First-principles data

Pd2Bi (I4/mmm) by DFT-PBE -> formation energy -0.24 eV per atom